First-principles data

## CaTaNO₂ in P4mm
HSE results
remark: doubtful
hole mass (harmonic mean over directions): 0.712 m_e

## GeHfO3 in Pm-3m
MS-PBEl results
remark: doubtful
hole mass (harmonic mean over directions): 1.601 m_e

## KRbCd₂Ir₂Cl₁₂ in C2, +2% uniaxial strain along [100]
r²SCAN results
remark: doubtful
hole mass (harmonic mean over directions): 3.196 m_e

## ZnCdS4 in P21/c
r²SCAN results
hole mass (harmonic mean over directions): 0.484 m_e

## SnHgS₂ in P3m1, at 2 GPa
SCAN results
hole mass (harmonic mean over directions): 0.540 m_e

## AgCrP₂S₆ in P2/c
r2SCAN+rVV10 results
remark: not the ground state; doubtful
hole mass (harmonic mean over directions): 2.029 m_e

## Zn₂SnGeN₄ in Pmn2₁
GGA-PBEsol results
hole mass (harmonic mean over directions): 0.286 m_e

## C₅H₄O₃ in P2₁/c, at 6 GPa
vdW-DF2 results
hole mass (harmonic mean over directions): 3.458 m_e

## MgCd₂HgS₄ in P3m1
r²SCAN results
hole mass (harmonic mean over directions): 0.404 m_e
shear modulus (Hill average): 17.01 GPa
Young's modulus (Hill average): 46.62 GPa
elastic constant C11: 83.77 GPa
elastic constant C12: 51.23 GPa

## MnCoAl4O8 in F-43m
GGA-PBEsol results
remark: not the ground state; doubtful
hole mass (harmonic mean over directions): 4.158 m_e

## B₄N₂PAs in Cm
r²SCAN results
hole mass (harmonic mean over directions): 0.276 m_e

## ZnAlSbSe in R3m
r2SCAN+SOC results
hole mass (harmonic mean over directions): 0.199 m_e

## C₁₈H₁₆N₂O₄ in P1̄, at 4.5 GPa
PBEsol+D3(BJ) results
remark: doubtful
hole mass (harmonic mean over directions): 3.876 m_e

## Lu₂CCl₂ in R3̄m, -2% uniaxial strain along [1-100]
r²SCAN results
hole mass (harmonic mean over directions): 1.005 m_e

## Cs2HfI3Cl3 in Fmm2
LDA results
hole mass (harmonic mean over directions): 0.766 m_e

## AlGaO₃ in C2/c, -0.8% biaxial strain in the (001) plane
r²SCAN results
hole mass (harmonic mean over directions): 1.983 m_e
energy relative to the unstrained cell: 1.587 meV/atom
mean in-plane stress, positive in tension: -2.958 GPa